Simulation summary

According to optB88-vdW, W$_2$NbS$_5$Te in P3m1, no. 156 has a formation energy per atom of -0.90 eV atom⁻¹.
According to r2SCAN meta-GGA, LiNbIrAl in F-43m has a formation energy per atom of -0.74 eV atom⁻¹.
According to r2SCAN+D3(BJ), InHO in P-1, no. 2 has a formation energy per atom of -0.87 eV atom⁻¹.
According to r2SCAN meta-GGA, δ-Lu$_6$UO$_{12}$ (remark: doubtful: it includes the strain energy of another functional's geometry) has a formation energy per atom of -3.84 eV atom⁻¹.